| formula | symmetry | system | functional | remark | lowest mode-I Griffith critical stress intensity KG among all crack-front directions [MPa m^0.5] | mode I critical stress intensity factor from the Griffith criterion, maximized over crack-front directions [MPa m^0.5] |
|---|---|---|---|---|---|---|
| Sb | R-3m | cleavage on the (01-12) plane, A7 structure | DFT-r2SCAN | this method missed its lab check; may depend on the slab's thickness; leaves out plastic flow and lattice trapping | 0.20 | 0.204 |